Formula  Space group  Case  Functional  Remark  Result
monoclinic (P21/c) HfO2 with Nb on 12.5% of the cation sites and N on 6.25% of the anion sites  -  stress-free, one quasi-random Hf28Nb4O60N4 cell  LDA  not checked against measurements  shortest edge of the pseudocubic cell 5.035 Å; middle edge of the pseudocubic cell 5.120 Å; longest edge of the pseudocubic cell 5.217 Å
RuAl  No. 221  shear displacement of 1/2[11-1] across the (112) slip plane  LDA on r2SCAN geometries  not checked against measurements  unstable stacking fault energy (relaxed only along the normal) 1303 mJ/m²; fault energy after the whole slip (relaxed only along the normal) 1058 mJ/m²
one Ru atom on free-standing pristine monolayer h-BN  -  -  r2SCAN+rVV10  this method missed its lab check  binding energy (at its deepest site, against the free atom, positive if bound) 0.89 eV; energy relative to bulk Ru (at its deepest site) 5.78 eV
Zr6CoAs2  No. 189  DFT-r2SCAN optimised crystal structure  r2SCAN + spin-orbit coupling + Boltzmann transport with a constant mean free path  the same calculation in r2SCAN missed its lab check; so anisotropic that a polycrystal's value can lie far from the mean  apparent carrier density from the size of the mean Hall coefficient at 295 K 2.39 ×10²² cm⁻³; Hall mobility at 295 K per nm of mean free path 1.68 cm²/(V s)
otherwise H-covered Si(001)-2×1  -  reaction H* + Cl* → HCl(g) (recombinative desorption) at neighbouring atoms of two dimers in one row (Si-H and Ge-Cl), 2.36 nm² cell  HSE06-D3(BJ)//r2SCAN+rVV10 with a ωB97M-V cluster correction  not checked against measurements  reaction energy (to the adsorbed products, before desorption) 2.74 eV
clean (100) surface of TiN  -  reaction Hthd → thd* + H* (by O-H scission, with the H going to the surface's N; Hthd = 2,2,6,6-tetramethyl-3,5-heptanedione (enol)), in-plane cell area 1.78 nm²  rev-vdW-DF2//r2SCAN+rVV10  r2SCAN+rVV10 missed its lab check on barriers; a structure isn't fully relaxed; the path was followed in a higher electronic state  activation barrier (from the adsorbed state) 0.82 eV; transition-state energy (relative to the separated reactants) -0.99 eV
MgO  Fm-3m  cleavage on the (110) plane, cut between atomic planes 1.48 Å apart, with Mg and O outermost on both sides  r2SCAN  -  rigid separation energy (at a rigid opening of 0.15 Å) 0.163 J/m²; rigid separation energy (at a rigid opening of 0.3 Å) 0.552 J/m²; rigid separation energy (at a rigid opening of 0.45 Å) 1.056 J/m²; rigid separation energy (at a rigid opening of 0.56 Å) 1.453 J/m²; rigid separation energy (at a rigid opening of 0.6 Å) 1.597 J/m²; rigid separation energy (at a rigid opening of 0.8 Å) 2.300 J/m²
amorphous SiO2 surface bearing 4.1 OH groups per nm²  -  full inhibitor layer of (dimethylamino)dimethyl(3,3,3-trifluoropropyl)silane (bound by SiMe2(C2H4CF3)(NMe2) + H* → SiC5H10F3* + C2H7N), grafting density 2.1 molecules/nm², 1.45 nm² simulation cell  rev-vdW-DF2//r2SCAN+rVV10  r2SCAN+rVV10 missed its lab check on layers' densities and losses; one patch of a glass that a learned potential made; the slab has a lower form  mean reaction energy per molecule -1.02 eV; reaction energy of putting back the most weakly held molecule -1.11 eV
monoclinic HfO2  P21/c  N on O's site next to interstitial H, on the O site with 3 Hf neighbours at a mean 2.08 Å, net spin 1 μB at charge +3 and 0 μB at charge +2, in a metastable form at charge +3  HISS  it has rearranged away from the named sites; one charge is never the lowest (negative U); the pair isn't bound at some charges; the host also self-traps holes; such barriers missed their lab check, and real ones can be far lower  classical capture barrier from the configuration-coordinate curves (hole capture at charge +2) 0.05 eV; Marcus capture barrier (hole capture at charge +2) 0.05 eV
amorphous form of InGaZnO4  -  O atom (bonded to 1 In and 2 Zn; 2.14 Å from the defect) at interstitial H (charge +1; as a hydroxyl; nearest metals Zn at 2.5 Å, Ga at 2.5 Å, In at 2.6 Å, Zn at 2.6 Å and In at 2.9 Å)  r2SCAN  such values missed their lab check; a learned potential made the glass; includes a lasting rearrangement of the glass  quadrupole coupling C_Q of ¹⁷O 4.72 MHz; field-gradient asymmetry η 0.07
AlMe3 adsorbed on hydroxylated α-Al2O3(1-102), with 4.1 terminal OH and 4.1 bridging OH per nm²  -  molecular adsorption, coverage 0.82 nm⁻²  RPBE-D3//r2SCAN+rVV10  not checked against measurements; at best metastable, as a reacted form is lower in r2SCAN+rVV10  adsorption energy (against half a free Al2Me6 molecule) -1.17 eV
Si-Ge bond breaking by HF(aq) in SiGe modeled as a Si(GeH3)2(OH)-GeH3 cluster  -  3 additional explicit water molecules, 1 M etchant, associative mechanism  r2SCAN-D4/SMD//B3LYP-D4  this method missed its lab check; in ωB97M-V/SMD it lies below a neighboring minimum, so is no barrier from that side  Gibbs energy of the first transition state relative to the separated reactants (Si-F forms and 2 H transfers, 25 °C) 49.4 kJ/mol; Gibbs energy of the third transition state relative to the separated reactants (2 H transfers, 25 °C) 45.5 kJ/mol